Computed values

[RPBE-D3//r2SCAN+rVV10] (3-aminopropyl)triethoxysilane adsorbed on dried amorphous SiO2, with strained, exposed Si and 1.4 free OH per nm², coverage 0.69 per nm², intact (remark: the same calculation in r2SCAN+rVV10 missed its lab check; one small patch, and a learned potential made the glass; the surface is metastable, as it has a lower form): binding energy to the surface (negative if bound) = -2.44 eV